DFT results

According to r2SCAN meta-GGA, Ge₂TeSe₂ in Cc has an ion-clamped dielectric constant (r²SCAN) of 7.00. At the r2SCAN meta-GGA level, Tl₂Te₃ in C2/c shows an ion-clamped dielectric constant (r²SCAN) of 16.19.